Calculated properties

Calculations on cubic perovskite NbBaO3 (space group Pm-3m) with MACE-MPA-0 (machine-learned potential) yield a B0 of 156 GPa.